First-principles data

r2SCAN+rVV10 gives NaPaSb2 (space group R-3m, rhombohedral) a formation energy of -0.53 eV/atom.

r2SCAN gives NbW2Au (space group P4/nmm, tetragonal) a formation energy of -0.02 eV/atom.